According to PET-OMAD-S (machine-learned potential), ordered Sn0.5Ge0.5S2 (P2/m) (remark: doubtful: it includes the strain energy of another functional's geometry) has a formation energy of -0.34 eV per atom. According to DFT (LDA), a two-dimensional structure of MoSe2 (molybdenum diselenide) (P2_1/m) (1 layer) (remark: doubtful: it includes the strain energy of another functional's geometry) has a formation energy of -0.56 eV per atom. According to DFT (PBE), a (0001) slab of beta-silicon nitride (7.3 Å film) has an electron affinity of 3.95 eV. In the lab, Si3N4 (amorphous) shows an electron affinity of 2 eV. According to DFT (r2SCAN), a (100) slab of TiNiGe2 (Pmn2_1) (9.8 Å film) has a density of states within about 0.2 eV of the Fermi level of 0.497 states/eV per atom. At the r²SCAN+rVV10 level, the neutral carbon self-interstitial (C_{i}) in calcite-type zinc carbonate (40-atom cell, from the pure elements) (remark: doubtful: it includes the strain energy of another functional's geometry) shows a formation energy of 4.97 eV. According to DFT (PBEsol), a (11-20) slab of InN (indium(III) nitride) (7.1 Å film) has an ionization potential of 5.40 eV. At the DFT (PBE) level, a (100) slab of BAlN2 (Pmn2_1) (4.2 Å film) shows an electron affinity of 2.98 eV. According to PBE+D3(BJ), a neutral aluminum antisite on the gallium site (Al_{Ga}) in CuAu-ordered Ga0.5Al0.5As (P-4m2) (32-atom cell, from the pure elements) (remark: doubtful: it includes the strain energy of another functional's geometry) has a formation energy of -0.22 eV.